DFT results

crystal  case  method  remark  result
bare amorphous InGaZnO4  F atom (bonded to Zn and Ga of the surface) of reacted CF2 (split into CF (on Ga and O) and F (on Ga and Zn)), coverage 0.86 per nm²  PBEsol ΔSCF on r2SCAN+rVV10 geometries  its lab check passed, but had no case like this; one small patch, and a learned potential made the glass; other products may be lower  BE(F 1s) relative to E$_{vac}$ of the surface prior to adsorption (single-line experimental calibration) 690.14 eV
dried amorphous SiO$_2$ surface exposing strained Si sites (free OH density 1.4 nm⁻²)  reaction Mo(CO)6 → MoC6O6* (in which the surface's Si-O bond parts), cell footprint 1.45 nm²  r2SCAN+rVV10  this method missed its lab check on barriers; one patch of a glass that a learned potential made; the slab has a lower form  energy barrier with respect to the adsorbed state 1.40 eV; energy of the transition state with respect to the separated reactants 0.73 eV
amorphous AlF$_3$ (a-AlF$_3$)  reaction AlH2* + F* + SiH4(g) → AlH3* + SiH3F(g) at a top Al atom (originally bonded to 5 F), simulation cell with a 1.39 nm² cross-section parallel to the surface  rev-vdW-DF2//r2SCAN+rVV10  not checked against measurements; a state may be metastable; one site of one small amorphous model  reaction energy of the ligand uptake step 1.04 eV
CH$_3$CH(CH$_3$)O adsorbed on the Cu (111) facet  -  r2SCAN+rVV10//rev-vdW-DF2  the same calculation in rev-vdW-DF2 missed its lab check  ΔE$_{form}$ with CH$_4$, H$_2$O and H$_2$ gases as the energy reference 1.60 eV
bare monoclinic ZrO2(-111)  F atom (bonded to Zr of the surface) of reacted WF6 (split into F5W (on O and Zr) and F (on Zr)), coverage 0.75 per nm²  HSE06 ΔSCF on r2SCAN+rVV10 geometries  not checked against measurements; other products may be lower  ΔE$_B$(F 1s) relative to W-bonded F in WF$_6$ gas -5.03 eV
gas-phase reaction In(OiPr)3 + H2O → In(OH)(OiPr)2 + iPrOH  -  PBE0-D3(BJ)  not checked against measurements  reaction enthalpy change, ΔH$_{rxn}$ (298 K) 6.6 kJ mol⁻¹; ΔS(298 K, 1 bar) for the reaction 49 J/(mol K)
one Na atom on free-standing graphene with a four-atom hole (one C and its three neighbours) whose 6 rim atoms each carry one H  at the transition state for passing through  r2SCAN+rVV10  -  deformation energy of the sheet 0.35 eV
CH$_3$O overlayer on Rh(211)  1.07 nm² of surface per periodic cell  optB88-vdW//rev-vdW-DF2  the surface itself rearranges; at best metastable in rev-vdW-DF2  average formation energy per adsorbate at a coverage of 13.1 nm⁻², relative to gas-phase CH$_4$, H$_2$O and H$_2$ 1.52 eV